| Formula | Case | Theory | Remark | Result |
|---|---|---|---|---|
| rhombohedral La2GeI2(0001) with a cubic CoSi(111) overlayer | - | r²SCAN+rVV10 with HSE06 band edges | this method failed a lab check: a barrier's change between two metals on one substrate | electron barrier -0.06 eV; hole barrier 0.69 eV |
| film of Au(001) on AlF3(10−10) | - | r²SCAN+rVV10 with HSE06 band edges | - | electron barrier 2.68 eV |
| F as an interstitial at the interface of NiGe(101) on Ge(111) | 1.79×10¹⁴ per cm² | r2SCAN | another sort of site lies lower; the Fermi level reaches a band edge; an idealized interface; this method failed its lab check | electron barrier 0.37 eV; hole barrier -0.01 eV |
| cubic IrP3(110) with a cubic Fe(110) overlayer | - | r²SCAN+rVV10 with HSE06 band edges | this method failed a lab check: a barrier's change between two metals on one substrate | electron barrier 0.98 eV; hole barrier -0.29 eV |